Computed values

Compound	Case	Functional	Remark	E_B(Si 2p3/2) − E_B(Si 2p3/2 of gaseous SiHCl3, site bonded to H and 3 Cl) [eV]
amorphous SiO2 with 4.1 OH groups/nm²	Si atom (in SiH; bonded to H, and to 3 O of the surface) of the adsorbed product of the step O-H* + (O)2SiHCl* → (O)3SiH* + HCl (earlier: SiHCl3 binds at O-H and loses Cl as HCl, then the grafted group loses Cl as HCl to another O-H), surface concentration Γ = 0.69 nm⁻²	PBEsol ΔSCF on r2SCAN+rVV10 geometries	not checked against measurements; one small patch, and a learned potential made the glass; the surface is metastable, as it has a lower form; the product may have lower forms	-0.86